When Sc$_2$GeTe in #166 is calculated with r²SCAN, the electronic density of states at the Fermi level N(E$_F$) is 0.13 per eV per atom.
When Zr$_3$VCo$_8$ in #160 is calculated with r²SCAN, the plasma energy is 2.71 eV, the root-mean-square Fermi velocity is 1.98 ×10⁵ m/s, the λ × ρ$_0$ is 14.8 ×10⁻¹⁶ Ω m², the smallest intraband plasma frequency is 2.71 eV, the ω$_p$,max is 2.72 eV and the ρλ product along the best axis is 14.2 ×10⁻¹⁶ Ω m².
We ran r²SCAN+rVV10 shifted to the HSE06 gap on SeF in #1 and found that its calculated absorption onset relative to the band gap is 0.08 eV, its direct absorption onset at α = 10 μm⁻¹ is 3.11 eV, its optical absorption coefficient for vertical transitions at a wavelength of 589 nm is 0.00 per μm and its η$_{max}$ of an ideal 0.5 μm thick solar cell (direct transitions only) is 9.2 %.
We ran r²SCAN+rVV10 on Rb$_3$NbS$_4$ in #62 and found that its ΔH$_f$ is -1.5 eV per atom.